Simulation summary

In2RhSc3 (space group P4/mmm)
functional: hybrid DFT (HSE06)
bulk modulus B0: 86 GPa

Tl3Sr2BaS3Cl3 (space group Cm)
functional: rVV10
bulk modulus B0: 26 GPa

Hf3ZrN2S2 (space group P3m1)
functional: DFT-PBEsol
bulk modulus B0: 196 GPa

AgPd3Ni (space group C2/c)
functional: SevenNet-l3i5 (machine-learned potential)
bulk modulus B0: 163 GPa